We ran RPBE at r2SCAN's lattice on the Ba_Hf-H_i associate in monoclinic HfO2 (P2_1/c) (charge -3, C1 symmetry, local vibrational mode: the 2nd highest of 3) (remark: may depend on the cell's size and k-points) and found that its mode frequency (harmonic) is 1288 1/cm.
We ran HSE06 at r2SCAN's lattice on the N_As-H_i associate in zincblende GaAs (F-43m) (charge +1, C3v symmetry, local vibrational mode: the highest of 4, mainly a stretch of N-H) and found that its harmonic mode frequency ω (64-site supercell, Brillouin zone sampled at one point) is 3413 1/cm.
When the band of the antisymmetric C-H stretch of CH3 bonded to In (4 modes per cell) at the reacting site after the step O-H* + InMe3 → O-InMe2* + CH4 on α-cristobalite SiO2(101) surface with 4.9 single silanol groups per nm² (1.6 nm² cell) is calculated with rev-vdW-DF2 (remark: such values missed their lab check in r2SCAN+rVV10; the product may have lower forms), the intensity-weighted mean harmonic frequency is 3056 1/cm.
When the band of the wag of NH2 bonded to Ga (mixed with the rock of NH2 bonded to Ga; 6 modes per cell) on GaN(10-10) with 1 ML NH2 atop surface Ga and 1 ML H atop surface N (one per site) (1.0 nm² cell) is calculated with rev-vdW-DF2, the intensity-weighted mean harmonic frequency is 702 1/cm.
When the band of the torsion of CH3 bonded to N (4 modes per cell) at the reacting site after the step Ge-H* + Hf(NEtMe)4 → Ge-Hf(NEtMe)3* + HNEtMe on H-terminated Ge(100)-(2×1) (one H per dimer atom) (1.3 nm² cell) is calculated with DFT-PBEsol (remark: the product may have lower forms), the intensity-weighted mean harmonic frequency is 283 1/cm.
We ran RPBE at r2SCAN's lattice on the V_In-H_i associate in zincblende InP (charge -2, C3v symmetry, local vibrational mode: the highest of 3, mainly a stretch of P-H) and found that its harmonic mode frequency ω (64-site supercell, Brillouin zone sampled at one point) is 2320 1/cm.
We ran ωB97X-D3(BJ) on gaseous POI⁺ (doublet, cation of: iodooxophosphorus) and found that its harmonic wave number ν̃ of vibration 1 of 3 in order of increasing energy is 131 1/cm, its harmonic wave number ν̃ of vibration 2 of 3 in order of increasing energy is 269 1/cm and its harmonic wave number ν̃ of vibration 3 of 3 in order of increasing energy is 1418 1/cm.
We ran rev-vdW-DF2 on the band of the symmetric C-H stretch of CH2 bonded to C and Si (mixed with the C-H stretch of CH2 bonded to two C; one mode per cell) at the reacting site after the step Si-H* + Si(nPr)(OMe)3 → Si-Si(nPr)(OMe)2* + MeOH on H-terminated Si(100)-(2×1) (one H per dimer atom) (1.2 nm² cell) (remark: the product may have lower forms) and found that its harmonic normal-mode frequency is 2916 1/cm.